Calculations on Hf2TiC3 in P-3m1 with LDA (VWN) yield a density of states within about 0.2 eV of the Fermi energy of 0.152 states/eV per atom.